NiRhSb<sub>2</sub>Te<sub>2</sub> (space group No. 6); r2SCAN meta-GGA; magnetic moment: 0.00 μB/atom
GaIn[Co(CN)<sub>6</sub>]2 framework; PBE-D3; K (uniform strain): 37.6 GPa; E<sub>bind</sub>(H<sub>2</sub>O): 31.2 kJ/mol; largest included sphere D<sub>i</sub>: 3.68 Å